{"formula": "Cu-site Al at the symmetric tilt grain boundary with (101) boundary plane and [010] tilt axis in θ-CuAl2", "case": "substituting for Cu on the boundary plane, one antisite atom per 0.92 nm²", "xc": "r2SCAN", "remark": "not checked against measurements; a lower structure of the clean boundary exists", "ΔE_seg from a substitutional site in bulk CuAl2 (negative = attractive) [eV]": -0.02}